DFT results

α-cristobalite SiO2 (P41212), (001) surface, 5.3 Å film | HSE06@PBE | calculated E_gap 5.2 eV; vs observed: bulk SiO2 (quartz, P3121): band gap = 9.0 eV (approximate)
GaSb (100) (I-4m2, tetragonal), 11.1-Å-thick slab | DFT (r2SCAN) | calculated E_gap 0.0 eV; vs observed: bulk GaSb (ZnS type, F-43m): band gap = 0.7 eV (298 K)